Br1 F1 H1 Rb1 in #8 / r²SCAN+rVV10 / mean Bader basin volume V_Bader of Rb: 27.5 Å^3 / mean Bader basin volume V_Bader of H: 1.6 Å^3 / mean Bader basin volume V_Bader of Br: 44.5 Å^3 / mean Bader basin volume V_Bader of F: 17.7 Å^3
Ga4 In1 Mg1 in #71 / r2SCAN / In 5s partial density of states at the Fermi level per eV per In atom: 0.15 / In 5p partial density of states at the Fermi level per eV per In atom: 0.22 / Ga 4s partial density of states at the Fermi level per eV per Ga atom: 0.080 / Ga 4p partial density of states at the Fermi level per eV per Ga atom: 0.29
Sc3Pt4Al in P4/mmm / r2SCAN / Sc 3d partial density of states at the Fermi level per eV per Sc atom: 0.47 / Pt 5d partial density of states at the Fermi level per eV per Pt atom: 0.24 / Al 3p partial density of states at the Fermi level per eV per Al atom: 0.28
vanadomalayaite (CaVSiO5) / r²SCAN+U / second-order elastic constant C44: 47.3 GPa / second-order elastic constant C55: 107 GPa / second-order elastic constant C66: 66.0 GPa / second-order elastic constant C15: 47.6 GPa / second-order elastic constant C25: 6.3 GPa / second-order elastic constant C35: -22.3 GPa
C54 titanium digermanide in #70 / r2SCAN / ρλ figure of merit along the worst transport axis: 15.4 ×10⁻¹⁶ Ω m²
Cu1 F6 Se1 in #2 / HSE06 / theoretical E_gap: 2.9 eV
V2Cr6Mn in C2/m / r2SCAN / avg. Bader charge (V): 0.48 e / avg. Bader charge (Cr): -0.09 e / avg. Bader charge (Mn): -0.44 e
yttrium fluoroselenide in #63 / r2SCAN / formation energy: -3.2 eV/atom